DFT results

[DFT (PBEsol)] GeTiO3 in Pm-3m: wavenumber of the lowest-lying optical phonon at the Brillouin zone centre (negative if imaginary) = -243.3 cm-1, energy at which optical absorption first reaches 10 per micrometre = 2.752 eV, reflectance R at λ = 589 nm = 32.11 %, refractive index n (λ = 589 nm) = 3.614, extinction coefficient k at 589 nm = 0.065, refractive index n (λ = 193 nm) = 1.391